Computed values

Task: estimate the DFT (PBEsol) result for BaMgSe2 in Cmcm, No. 63 (in the BaMgS2 lattice) (remark: without LO-TO splitting).
Answer: top optical phonon 371 cm⁻¹

Task: estimate the DFT (r2SCAN) result for Co2FeSi in Fm-3m (-1.2% uniaxial strain along [001]) (remark: without LO-TO splitting).
Answer: top optical phonon 336 cm⁻¹

Q: What does DFT (PBEsol) give for ordered Cd0.8Mg0.2Se in I-4m2, No. 119 (remark: without LO-TO splitting)?
A: The top optical phonon is 295 cm⁻¹.

Task: estimate the DFT (r2SCAN) result for ordered Si0.375Ge0.625 in Pmm2, No. 25 (remark: without LO-TO splitting).
Answer: top optical phonon 475 cm⁻¹

Q: What does DFT (PBEsol) give for ordered TlAuSe1.5S0.5 in Amm2, No. 38 (remark: without LO-TO splitting)?
A: The top optical phonon is 302 cm⁻¹.

Task: estimate the DFT (r2SCAN) result for SrTiF5 in C2/c (remark: without LO-TO splitting).
Answer: top optical phonon 579 cm⁻¹

Q: What does hybrid DFT (HSE06) give for ScZr3 in P4/mmm, No. 123 (remark: without LO-TO splitting)?
A: The top optical phonon is 169 cm⁻¹.

Q: What does PET-OMAD-S (machine-learned potential) give for CdIn6Y3Zn2 in C2/m, No. 12 (remark: without LO-TO splitting)?
A: The top optical phonon is 181 cm⁻¹.

Task: estimate the DFT (PBEsol) result for BiGaO3 in Cm, No. 8 (remark: without LO-TO splitting).
Answer: top optical phonon 631 cm⁻¹

Task: estimate the hybrid DFT (HSE06) result for ordered IrPTe0.75S0.25 in R3, No. 146 (under biaxial strain of +3% in the (0001) plane) (remark: without LO-TO splitting).
Answer: top optical phonon 399 cm⁻¹

Task: estimate the DFT (PBEsol) result for BaCu2P4 in I4/mmm, No. 139 (remark: without LO-TO splitting).
Answer: top optical phonon 479 cm⁻¹

Task: estimate the hybrid DFT (HSE06) result for AuBi2Ga in R3m, No. 160 (external pressure of 6 GPa) (remark: without LO-TO splitting).
Answer: top optical phonon 209 cm⁻¹

Task: estimate the DFT (PBEsol) result for ordered In0.2Al0.8N in R-3m, No. 166 (under biaxial strain of -0.8% in the (0001) plane) (remark: without LO-TO splitting).
Answer: top optical phonon 799 cm⁻¹

Task: estimate the DFT (PBEsol) result for As4BeGe2Mg in I-4, No. 82 (in the MgBeSi2As4 lattice) (remark: without LO-TO splitting).
Answer: top optical phonon 517 cm⁻¹

Task: estimate the MACE-MPA-0 (machine-learned potential) result for BaRu2Sn in R-3m, No. 166 (remark: without LO-TO splitting).
Answer: top optical phonon 236 cm⁻¹

Q: What does DFT (PBEsol) give for CuHfIr in Cmcm, No. 63 (under biaxial strain of -0.8% in the (010) plane) (remark: without LO-TO splitting)?
A: The top optical phonon is 250 cm⁻¹.